Simulation summary

BaMgHgCl6 in P312 by r2SCAN+rVV10 -> calculated least direct gap with spin-orbit coupling 3.43 eV
Co₅Al₄Ge in P4/mmm by r²SCAN -> magnetic moment 0.00 μB/atom
YNbO₂(SeO₃)₂ in Cmce by HSE -> calculated band gap 3.83 eV
Ba₃ScAs₃ in P2₁/c by r2SCAN+rVV10 -> electrons per atom (filled shells, Ba 5p) 6.0, band centre from the valence band top (filled shells, Ba 5p) -12.93 eV, electrons per atom (filled shells, Sc 3d) 1.8, electrons per atom (filled shells, As 4s) 1.7, band centre from the valence band top (filled shells, As 4s) -8.90 eV, electrons per atom (filled shells, As 4p) 4.7
La₂MgIr₃Al₄ in P4̄m2 by r²SCAN -> mean Bader basin volume (La) 21.4 Å³, mean Bader basin volume (Mg) 6.3 Å³, mean Bader basin volume (Ir) 35.1 Å³, mean Bader basin volume (Al) 10.6 Å³
SrCu₃Al₂ in Cmcm by r²SCAN -> formation energy -0.27 eV/atom
Li₆Sn₂O₇ in P1̄ by r2SCAN + spin-orbit coupling -> valence spin splitting 0.00 meV, valence spin splitting coefficient α 0.00 eV Å, conduction spin splitting 0.00 meV, conduction spin splitting coefficient α 0.00 eV Å
BiFeSbO₆ in P312 by r²SCAN -> magnon bandwidth 66 meV